{"formula": "LiNaS", "sg": "P4/nmm", "xc": "G0W0 with the Bethe-Salpeter equation (from r2SCAN)", "calculated optical energy gap from BSE on top of G0W0 [eV]": 5.07, "energy of the lowest-lying direct excitonic state at the G₀W₀+BSE level [eV]": 5.07, "calculated exciton binding energy Eb accounted for in the optical band gap [eV]": 0.35}